| compound | system | method | remark | result |
|---|---|---|---|---|
| gas-phase reaction HfHCl₃ + H₂ → HfH₂Cl₂ + HCl | - | CCSD(T)//ωB97X-D3(BJ) | the same calculation in ωB97M-V missed its lab check on transition metals' reaction enthalpies | reaction enthalpy at 298 K 201.6 kJ/mol |
| gas-phase protolysis Ru(C2H5)Cp(CO)2 + CH3CH2OH → Ru(CH3CH2O)Cp(CO)2 + C2H6 | - | r²SCAN-D4//ωB97X-D3(BJ) | the same calculation in ωB97M-V missed its lab check on transition metals' reaction enthalpies | reaction enthalpy at 298 K -2.7 kJ/mol |
| gas-phase reaction GaF₃ + CH₃CH₂OH → Ga(CH₃CH₂O)F₂ + HF | - | PBE0-D3(BJ)//ωB97X-D3(BJ) | - | reaction enthalpy at 298 K 13.9 kJ/mol |
| ligand-exchange pathway from MoO₂Br₂ + Ga(CH₃)₃ to MoO₂(CH₃)Br + Ga(CH₃)₂Br in the gas phase | - | ωB97M-V//ωB97X-D3(BJ) | not checked against measurements | reaction enthalpy at 298 K -38.2 kJ/mol; Gibbs energy of reaction at 100 °C and 1 bar -42.2 kJ/mol; Gibbs energy of reaction at 200 °C and 1 bar -43.7 kJ/mol; Gibbs energy of reaction at 300 °C and 1 bar -45.3 kJ/mol; Gibbs energy of reaction at 400 °C and 1 bar -47.0 kJ/mol |
| gas-phase reaction BBr₂Cl + HCl → BBrCl₂ + HBr | - | r²SCAN-D4//ωB97X-D3(BJ) | - | reaction enthalpy at 298 K -11.8 kJ/mol |
| gas-phase abstraction Ir(MeCp)(chd) + F → Ir(cyclo[CH2CHCHCHCHCH])(MeCp) + HF | chd: 1,3-cyclohexadiene | r²SCAN-D4//ωB97X-D3(BJ) | the same calculation in ωB97M-V missed its lab check on transition metals' reaction enthalpies | reaction enthalpy at 298 K -202.8 kJ/mol |
| gas-phase reaction TiI₄ + CH₃SH → Ti(CH₃S)I₃ + HI | - | ωB97M-V//ωB97X-D3(BJ) | this method missed its lab check on transition metals' reaction enthalpies | reaction enthalpy at 298 K 30.8 kJ/mol; Gibbs energy of reaction at 100 °C and 1 bar 29.3 kJ/mol; Gibbs energy of reaction at 200 °C and 1 bar 29.0 kJ/mol; Gibbs energy of reaction at 300 °C and 1 bar 28.6 kJ/mol; Gibbs energy of reaction at 400 °C and 1 bar 28.1 kJ/mol |
| the gas-phase abstraction Al(CH3CH(CH3)O)(CH3)2 + Cl → Al(CH3CH(CH3)O)(CH2)(CH3) + HCl | - | CCSD(T)//ωB97X-D3(BJ) | - | reaction enthalpy at 298 K -15.7 kJ/mol |
| gas-phase reaction MoH2Cp2 + SiF(OH)(OSiH3)2 → MoH(OSiF(OSiH3)2)Cp2 + H2 | second reactant: a molecular model of a silanol beside a fluoride; surface modeled: silica | PBE0-D3(BJ)//ωB97X-D3(BJ) | not checked against measurements | reaction enthalpy at 298 K -10.8 kJ/mol |
| oxidative addition Ir(CH₂CHCH₂)(CO)₃(g) + H₂(g) → IrH₂(CH₂CHCH₂)(CO)₃(g) | - | r²SCAN-D4//ωB97X-D3(BJ) | the same calculation in ωB97M-V missed its lab check on transition metals' reaction enthalpies | reaction enthalpy at 298 K -5.8 kJ/mol |
| the gas-phase oxidative addition NiCl2 + CH4 → NiH(CH3)Cl2 | - | r²SCAN-D4//ωB97X-D3(BJ) (ωB97X-V for some structures) | the same calculation in ωB97M-V missed its lab check on transition metals' reaction enthalpies; a species has a lower, rearranged form | reaction enthalpy at 298 K 111.8 kJ/mol |
| ligand-exchange pathway from In(C₂H₅)(CH₃)₂ + Zn(C₂H₅)₂ to In(C₂H₅)₂(CH₃) + Zn(C₂H₅)(CH₃) in the gas phase | - | PW6B95-D3(BJ)//ωB97X-D3(BJ) | not checked against measurements | reaction enthalpy at 298 K -4.3 kJ/mol |
| oxidative addition Pt(CH₃)₂(g) + H₂S(g) → PtH(CH₃)₂(SH)(g) | - | PBE0-D3(BJ)//ωB97X-D3(BJ) | the same calculation in ωB97M-V missed its lab check on transition metals' reaction enthalpies; a species has a lower, rearranged form; the path may end in a higher isomer of the product | reaction enthalpy at 298 K -69.7 kJ/mol |
| the gas-phase insertion YCl3 + SiCl2 → Y(SiCl3)Cl2 | - | PBE0-D3(BJ)//ωB97X-D3(BJ) | the same calculation in ωB97M-V missed its lab check on transition metals' reaction enthalpies; a species has a lower isomer; the bond is only partly broken in the product | reaction enthalpy at 298 K -96.4 kJ/mol |
| gas-phase reaction Ru(C2H5)Cp(CO)2 + SiF(OH)(OSiH3)2 → Ru(OSiF(OSiH3)2)Cp(CO)2 + C2H6 | second reactant: a molecular model of a silanol beside a fluoride; surface modeled: silica | PW6B95-D3(BJ)//ωB97X-D3(BJ) | not checked against measurements | reaction enthalpy at 298 K -36.8 kJ/mol |
| ligand-exchange pathway from Ti(CH₃)₃I + Al(CH₃)₃ to Ti(CH₃)₄ + Al(CH₃)₂I in the gas phase | - | CCSD(T)//ωB97X-D3(BJ) | not checked against measurements | reaction enthalpy at 298 K 35.1 kJ/mol |
| ligand-exchange pathway from MoH₂(O)Cl₂ + BH₃ to MoH₃(O)Cl + BH₂Cl in the gas phase | - | PW6B95-D3(BJ)//ωB97X-D3(BJ) | not checked against measurements | reaction enthalpy at 298 K -10.3 kJ/mol |
| the gas-phase addition MoOCl3 + HI → Mo(OH)Cl3I | - | PBE0-D3(BJ)//ωB97X-D3(BJ) | not checked against measurements | reaction enthalpy at 298 K -12.4 kJ/mol |
| the gas-phase protolysis MoBr4 + (CH3)3CNH2 → Mo((CH3)3CNH)Br3 + HBr | - | r²SCAN-D4//ωB97X-D3(BJ) | the same calculation in ωB97M-V missed its lab check on transition metals' reaction enthalpies | reaction enthalpy at 298 K 20.0 kJ/mol |
| ligand-exchange pathway from NbH₂Cl₃ + BH₃ to NbH₃Cl₂ + BH₂Cl in the gas phase | - | CCSD(T)//ωB97X-D3(BJ) | not checked against measurements | reaction enthalpy at 298 K 29.8 kJ/mol |
| the gas-phase protolysis Cu(hfac)(vtms) + H2O2 → Cu(vtms)(OOH) + Hhfac | Hhfac: hexafluoroacetylacetone (enol), hfac: hexafluoroacetylacetonate, vtms: vinyltrimethylsilane, SiC5H12 | PW6B95-D3(BJ)//ωB97X-D3(BJ) | the same calculation in ωB97M-V missed its lab check on transition metals' reaction enthalpies | reaction enthalpy at 298 K 120.6 kJ/mol |
| gas-phase protolysis Sc(Me-amd)3 + HI → Sc(Me-amd)2I + HMe-amd | HMe-amd: N,N'-dimethylacetamidine, Me-amd: N,N'-dimethylacetamidinate | PBE0-D3(BJ)//ωB97X-D3(BJ) | the same calculation in ωB97M-V missed its lab check on transition metals' reaction enthalpies | reaction enthalpy at 298 K -50.5 kJ/mol |
| homogeneous gas-phase CuI + SiCl₃ reaction producing a free copper atom plus SiCl₃I | - | r²SCAN-D4//ωB97X-D3(BJ) | the same calculation in ωB97M-V missed its lab check on transition metals' reaction enthalpies | reaction enthalpy at 298 K -16.6 kJ/mol |
| gas-phase reaction TaCl₅ + CH₃CH₂OH → Ta(CH₃CH₂O)Cl₄ + HCl | - | PW6B95-D3(BJ)//ωB97X-D3(BJ) | the same calculation in ωB97M-V missed its lab check on transition metals' reaction enthalpies | reaction enthalpy at 298 K -35.1 kJ/mol |